Calculated properties

1. ytterbium silver molybdenum oxide (YbAgMo2O8) (I-4): r2SCAN sizes of spin moments (with spin-orbit coupling, Yb) 0.79 μB, net spin moment (with spin-orbit coupling) 0.89 μB per formula unit
2. LiNa3O7P2 (C222_1): HSE06 calculated band gap 6.9 eV
3. palladium platinum selenide (PdPt3Se8) (R-3m): r²SCAN+rVV10 plasma frequency 0.57 eV, rms Fermi velocity 2.15 ×10⁵ m/s, resistivity times mean free path 366 ×10⁻¹⁶ Ω m², lowest plasma frequency 0.53 eV, highest plasma frequency 0.64 eV, resistivity times mean free path along best axis 263 ×10⁻¹⁶ Ω m²
4. yttrium rhodium germanide (YRhGe3) (Pmn2_1): r2SCAN field gradient Vzz (Y) -5.85 ×10²¹ V/m², field gradient's asymmetry (Y) 0.73, field gradient Vzz (Rh) -3.58 ×10²¹ V/m², field gradient's asymmetry (Rh) 0.65
5. Ag4In5Ga2 intermetallic (P-1): r2SCAN elastic constant (C24) 7.7 GPa, elastic constant (C25) 1.3 GPa, elastic constant (C26) 0.1 GPa, elastic constant (C34) 6.5 GPa, elastic constant (C35) 1.1 GPa, elastic constant (C36) 0.7 GPa
6. Cu2Au6Zn intermetallic (P4_2/mnm): r2SCAN mean interband ε2 from 800 to 2500 nm 22
7. Sc3Zr13 (Amm2): r2SCAN states at the Fermi level 1.50 per eV per atom
8. strontium calcium nitride (SrCaN) (P2_1/m): r²SCAN+rVV10 shear modulus 11.6 GPa, Young's modulus 31.1 GPa, Poisson ratio 0.34, density 2.95 g/cm³, hydrostatic bulk modulus 29.5 GPa, universal anisotropy index 26
9. yttrium zirconium silicide (Y4ZrSi3) (P-31m): r2SCAN (remark: metallic, and in good metals electrons carry most of the heat) bulk over shear modulus 1.44, longitudinal sound speed 5.77 km/s, transverse sound speed 3.46 km/s, mean sound speed 3.83 km/s, Debye temperature 398 K, minimum lattice thermal conductivity 0.86 W/(m K)
10. zirconium gold arsenide (Zr4AuAs) (P4/mcc): r2SCAN reflectance (450 nm) 52 %, reflectance (550 nm) 59 %, reflectance (633 nm) 60 %, reflectance (650 nm) 59 %
11. Br2CuFK (P2_1/m): HSE06 calculated least direct gap 2.20 eV
12. cobalt silicide (Co3Si) (I4/mcm): r2SCAN plasma frequency 2.57 eV, rms Fermi velocity 1.93 ×10⁵ m/s, resistivity times mean free path 15.5 ×10⁻¹⁶ Ω m², lowest plasma frequency 2.50 eV, highest plasma frequency 2.60 eV, resistivity times mean free path along best axis 14.5 ×10⁻¹⁶ Ω m²
13. manganese arsenide (MnAs2) (C2/m): r2SCAN electrons per atom (filled shells, Mn 3d) 5.7, band centre from the Fermi level (filled shells, Mn 3d) -2.75 eV, electrons per atom (filled shells, As 4s) 1.8, band centre from the Fermi level (filled shells, As 4s) -10.92 eV, electrons per atom (filled shells, As 4p) 3.5, band centre from the Fermi level (filled shells, As 4p) -3.65 eV
14. Mg2PSe (Cmmm): r2SCAN electrons per atom (filled shells, P 3p) 4.5, band centre from the valence band top (filled shells, P 3p) -2.37 eV, electrons per atom (filled shells, Se 4p) 5.4, band centre from the valence band top (filled shells, Se 4p) -2.58 eV
15. YCu2Ga intermetallic (P6_3/mmc): r2SCAN states at the Fermi level 0.57 per eV per atom
16. KYP2S6 (P-1): r2SCAN volume 24 Å³/atom